{"compound": "niobium metal", "space_group": "Im-3m, #229", "system": "fluorine interstitial at a coherent twin boundary (CTB) lying on (112), with an in-plane translation away from the ideal structure", "method": "PBEsol on r2SCAN geometries", "remark": "not checked against measurements; may be too low, as whole planes slid; may not be converged with the cell's size", "minimum segregation energy over the fault sites (E_seg < 0 when bound) [eV]": 0.147}
{"compound": "reaction Rh(cyclo[CCH2CH2CHCHCH2CH2CH])(acac)* → Rh(acac)* + cyclo[CCH2CH2CHCHCH2CH2CH]* on Rh(100)", "system": "acac: acetylacetonate", "method": "rev-vdW-DF2", "remark": "a much lower path may exist; DFT didn't follow the whole path", "rhodium-carbon distance in the activated complex (bond being broken) [Å]": 2.47, "magnitude of the imaginary vibrational wavenumber at the saddle point, slab kept rigid [cm⁻¹]": 109, "net charge on the adsorbate at the saddle point (Bader partitioning) [e]": -0.71, "change in forward activation energy on including zero-point energy [eV]": -0.13}
{"compound": "the reaction Ru(C2H5)Cp(CO)2* → RuCp(CO)2* + C2H5* on Ru(10-15) precovered with 8.9 CO per nm²", "system": "1.69 nm² cell", "method": "rev-vdW-DF2", "remark": "this method missed its lab check on clean surfaces' barriers; the barrier may be far too high, as the path may not begin at the reactant's lowest pose", "forward activation barrier from the adsorbed reactant [eV]": 1.00}
{"compound": "RuTi", "space_group": "Pm-3m, #221", "system": "vacancy-mediated migration of zinc, replacing ruthenium, with a ruthenium-site vacancy as its partner", "method": "RPBE on r2SCAN geometries", "remark": "the same calculation in r2SCAN missed its lab check; an upper bound", "diffusion activation energy at constant vacancy concentration [eV]": 3.81}